Calculated properties

| Formula | Symmetry | System | Functional | Remark | Result | measured |
|---|---|---|---|---|---|---|
| InAs | F$\bar{4}$3m | at a fixed hydrostatic pressure of −2 GPa | GGA-PBEsol | - | lattice parameter a 6.167 Å | InAs (F-43m): a = 6.06 Å (unstrained) |
| BCl$_{3}$ adsorbed on H-terminated 4H-SiC(000$\bar{1}$), with one H on each top C atom | - | molecular adsorption, coverage 1.02 nm⁻² | RPBE-D3//r2SCAN+rVV10 | not checked against measurements | electronic adsorption energy ΔE$_{ads}$, exothermic negative -0.36 eV | - |
| a free-standing (101) film of 6 cation layers cut from tetragonal (P42/nmc) ZrO2 | - | indexed on a 3.6 × 3.6 × 5.2 Å cell, with 2 H2O taken up on each face, doped with 1 Ge for Zr per 45 Å² cell, dopants in the second cation layer | LDA on r2SCAN+rVV10 geometries | the same calculation in r2SCAN+rVV10 missed its lab check | energy change on moving Ge from the film's middle to the site, negative if favorable -0.693 eV per Ge | - |
| rhombohedral MoS$_{2}$ | - | bromine substituting for sulfur (Br$_\text{S}$), at the 3a Wyckoff position with 3 Mo nearest neighbours, average distance 2.40 Å | DD-RSH-CAM | this method missed its lab check | (+1/0) thermodynamic transition level above the valence band edge 0.85 eV; (+1/0) thermodynamic transition level below the conduction band edge 0.47 eV | - |
| hafnon (HfSiO$_{4}$) | - | defect pair of phosphorus substituting for silicon and titanium substituting for hafnium (P$_\text{Si}$–Ti$_\text{Hf}$), charge +1, C2v symmetry, local vibrational mode: the only one | PBEsol at r2SCAN's lattice | its lab check passed, but had no case like this; may lie within the host's longitudinal optical band | harmonic vibrational frequency 1111 cm-1 | - |
| sinoite (Si$_{2}$N$_{2}$O) | - | vanadium substituting for silicon, total spin moment of 2 μB in the -1 charge state and 3 μB in the -2 charge state | r²SCAN | one charge would lose its carrier to a band; this method missed its lab check | (-1/-2) thermodynamic transition level above the valence band edge 5.65 eV; (-1/-2) thermodynamic transition level below the conduction band edge -0.02 eV | - |
| amorphous InZnO_x (In/Zn = 1/3) | - | O atom (bonded to 1 In and 3 Zn; 2.95 Å from the defect) at an O vacancy (charge +2; the missing O was bonded to 2 In and 1 Zn; nearest metals In at 2.4 Å, In at 2.4 Å, Zn at 2.7 Å, Zn at 3.0 Å and Zn at 3.4 Å) | HSE06 on r2SCAN geometries | such values missed their lab check; a learned potential made the glass | NQCC C_Q for ¹⁷O -3.77 MHz | - |
| amorphous-phase As$_{2}$Se$_{3}$ | - | reaction As-Se + NH3 → As-NH2 + H-Se of one molecule with one As-Se bond, for cleavage of one 2.46 Å bond selected for a low transition-state energy, where the attacked As has 3 Se neighbors and the departing Se has 2 As neighbors, with an As–Se–As angle of 91° | r2SCAN+rVV10 | this method missed its lab check on reaction energies; a learned potential made the glass | reaction energy ΔE referenced to the isolated molecule and the bare glass, negative if favorable 0.42 eV | - |
| shorted MIM structure with TiN(001) plates and a (001)-oriented P4mm PbZr$_{0.5}$Ti$_{0.5}$O$_{3}$ insulator | - | 16 cation planes thick, ending in (Zr,Ti)O2 below and PbO above, ordered alloy, rock-salt TiN strained to fit the film, abrupt single-domain model, polarized toward the top interface | PBEsol with a finer k-mesh on r2SCAN+rVV10 geometries | the same calculation in HSE06 missed its lab check; the electrode is strained by up to 5.5%; sensitive to spin; a band edge may be pinned at the Fermi level | Schottky barrier for electrons Φ$_{Bn}$ (P away from the contact) 0.24 eV; Φ$_{n}$ (P pointing toward the interface) 0.27 eV; Schottky barrier for holes Φ$_{Bp}$ (P away from the contact) 2.15 eV; p-type SBH (polarization into the interface) 2.12 eV | - |
| *Hf(NH)F + *H → *Hf(NH) + *HF on the mixed Hf/N-terminated HfN(100) surface | - | - | harmonic transition-state theory on r2SCAN+rVV10//rev-vdW-DF2 | the same calculation in rev-vdW-DF2 missed its lab check on barriers; freeing the products takes more than this barrier; the path's real top is probably higher; a lower minimum lies just before the saddle; only an estimate, as no saddle converged; a reactant or product has no intact minimum | log10 k$_{fwd}$ (s⁻¹ per site, unit coverages) at 200 °C -20.9; log10 k$_{fwd}$ (s⁻¹ per site, unit coverages) at 300 °C -14.9; log10 k$_{fwd}$ (s⁻¹ per site, unit coverages) at 400 °C -10.7 | - |
| MeSH adsorbed on bare monoclinic HfO2(-111) | - | coverage 0.76 per nm², intact | r2SCAN+rVV10 | not checked against measurements; at best metastable, as a reacted form is lower in r2SCAN+rVV10 | electronic adsorption energy ΔE$_{ads}$, exothermic negative -1.12 eV | - |
| reconstructed variant of F-bearing amorphous SiO$_{2}$ | - | one impact of a neutral 5 eV O atom, θ = 0°, impact point 0.1 Å from the uppermost Si atom, impact parameter 0.89 Å to an F at +0.8 Å and 0.10 Å to an Si at −0.4 Å relative to the top, T$_{s}$ = 0 K, at the instant of maximum projectile force | r2SCAN+rVV10 on r2SCAN geometries | not checked against measurements; one trajectory, not a mean; a learned potential made the glass | E$_{pot}$ − E$_{pot}$(slab at rest, projectile at ∞) 1.71 eV | - |